r²SCAN+rVV10 run on Na4PbBi3 (Pmma) finished: compression modulus = 31 GPa
r²SCAN+rVV10 run on CsCeCuS3 (Cmcm) finished: mean atomic volume = 26.3 Å^3/atom
a calculation of effective masses (r²SCAN on HSE06's structure, without spin-orbit coupling) run on LiBC4N4 (P-43m) finished: splitting between the spin-up and spin-down conduction band minima = 0.00 eV, vertical energy gap from the conduction band edge to the next band up = 0.00 eV, minimum VB1–VB2 splitting over states near the VBM = 0.00 eV, smallest principal effective mass of holes = 7.02 m0, largest principal effective mass of holes = 7.02 m0, splitting between the spin-up and spin-down valence band maxima = 0.00 eV
r²SCAN+D4 run on Y4As3 (I-43d) finished: mean atomic volume = 23.5 Å^3/atom
r²SCAN+rVV10 run on LiCrBr4 (P2/c) finished: mean atomic volume = 24.8 Å^3/atom
r2SCAN run on Nb2MoB2 (P4/mbm), (201) surface finished: work function φ = 4.40 eV
r²SCAN+rVV10 run on InSbSe3 (P21/m), (20-1) surface finished: surface energy σ = 0.35 J m-2
HSE06 run on Si2Se (Cmcm) finished: HSE06 minimum same-k energy spacing from the lowest conduction band to the next near the conduction band minimum (up to 5 eV) = 0.66 eV
r2SCAN run on tau-Hf2Ni21B6 finished: mean atomic volume = 9.9 Å^3/atom
r2SCAN run on ScSbTe3 (Pnma) finished: optical permittivity ε_opt = 12.83
r2SCAN run on BaLa2Fe2O7 (I4/mmm) finished: formation enthalpy = -2.83 eV per atom
r2SCAN run on half-Heusler NbCoGe finished: shear modulus G = 108 GPa, tensile modulus = 274 GPa
r²SCAN+U run on Gd2WO6 (P212121) finished: formation enthalpy = -3.24 eV per atom [experiment: Gd2WO6 (C2/c): formation enthalpy -2824 kJ/mol]
r2SCAN run on ScNi4Zn8 (I4/mmm) finished: volumetric mass density = 7.69 g/cc, formation energy ΔEcp relative to the most competing phases = -2 meV atom⁻¹, E_coh per atom = 2.94 eV per atom, density of states at the Fermi level = 0.50 per eV per atom
Boltzmann equation in the hybrid HSE06, with Ca's mass set to 87.6 run on Ca2ScSbO6 (P21/c), temperature: 300, mass of: Ca, mass: 87.6 finished: HSE06 Boltzmann-transport mean phonon thermal conductivity at 300 K with mass substitution on one element = 5.28 W/m-K, maximum directional κ_lat at T = 300 K from the phonon BTE with HSE06 force constants and an artificial mass for one element = 5.57 W/m-K, lowest directional κL at 300 K from the HSE06 phonon Boltzmann transport equation with one element's mass modified = 5.09 W/m-K, κL,max/κL,min at 300 K (HSE06 phonon BTE, mass of one element altered) = 1.09, mean lattice thermal conductivity κl at 300 K from HSE06 Boltzmann transport, with all elements monoisotopic and one assigned a different mass = 5.31 W/m-K, mean frequency-normalised phonon broadening at 300 K from HSE06 Boltzmann transport with one element's atomic mass artificially changed = 2.30 %
HSE06 run on monoclinic ScOF (P21/c) finished: calculated band gap Eg = 6.41 eV